Calculated properties

We ran PBE on ScIn2AlO6 (Cm, monoclinic) and found that its hole mass (harmonic mean over directions) is 3.316 m_e.